DFT results

Within r2SCAN, an O atom (bonded to 2 In and 1 Ga; 3.03 Å from the defect) at interstitial H (charge -1; as H on metal; nearest metals In at 1.8 Å, In at 2.1 Å, In at 3.1 Å, Ga at 3.3 Å and Ga at 3.3 Å) in amorphous In-Ga oxide (In:Ga = 1:1) (remark: such values missed their lab check; a learned potential made the glass; usually not the lowest form at this charge; includes a lasting rearrangement of the glass) is found to have a ¹⁷O quadrupolar coupling constant C_Q of 4.96 MHz and an asymmetry parameter of the nuclear quadrupole interaction of 0.40.